Simulation summary

| formula | system | functional | remark | result |
|---|---|---|---|---|
| vacuum-separated HfO$_{2}$ (001) slab containing 8 cation planes and constructed from the non-centrosymmetric orthorhombic structure (space group Pca2_1) | polar c axis, 26 Å² surface cell with 2 H$_{2}$O adsorbed per face and 1 H⁺ moved from the P+ face to the P− face | r2SCAN+rVV10 | not checked against measurements | mean bond length in cation layer 7 (counted from the polarization's positive face) 2.131 Å; mean bond length in cation layer 8 (counted from the polarization's positive face) 2.128 Å |
| amorphous form of InGaZnO$_{4}$ | In atom (bonded to 5 O; 3.74 Å from the defect) at interstitial H (charge -1; as a hydroxyl; nearest metals Ga at 2.5 Å, Ga at 2.7 Å, In at 2.7 Å, Zn at 2.7 Å and Ga at 2.8 Å) | HSE06 on r2SCAN geometries | such values missed their lab check, which had only other elements; a learned potential made the glass; it may ionize in a larger cell; metals trap two of the electrons, and in HSE06 such forms are almost never as stable as charge +1; includes a lasting rearrangement of the glass; the sign means little, as η is near 1 | quadrupole coupling C_Q of ¹¹⁵In 160 MHz |
| GaAs | S-on-As substitution, 1E20 defects/cc, defect charge +1, free-carrier scattering off | PBEsol (partly with r2SCAN force constants) + T-matrix and Boltzmann transport | the same calculation in r2SCAN missed its lab check on dopants that give free carriers; the defect's scattering is probably a little low | mean phonon-defect scattering rate from the force-constant change alone (0.5 THz) 0.0022 ns⁻¹; mean phonon-defect scattering rate from the force-constant change alone (1 THz) 0.052 ns⁻¹; mean phonon-defect scattering rate from the force-constant change alone (1.5 THz) 0.83 ns⁻¹; mean phonon-defect scattering rate from the force-constant change alone (2 THz) 6.3 ns⁻¹; mean phonon-defect scattering rate from the force-constant change alone (3 THz) 5.2 ns⁻¹; mean phonon-defect scattering rate from the force-constant change alone (4 THz) 10 ns⁻¹ |
| free pair of neutral sodium and gallium atoms | spin-polarized (unrestricted), lowest state found | scalar-relativistic r2SCAN | - | expectation value of S² (1 Å apart) 2.02; expectation value of S² (1.1 Å apart) 2.02; expectation value of S² (1.2 Å apart) 2.02; expectation value of S² (1.3 Å apart) 2.02; expectation value of S² (1.4 Å apart) 2.01; expectation value of S² (1.5 Å apart) 2.01 |